Calculated properties

formula	space group	theory	lowest optical phonon at the zone centre (negative if imaginary) [cm⁻¹]
Bi4PO4Cl	C2/m	MACE-MPA-0+D3(BJ) (machine-learned potential)	-34.17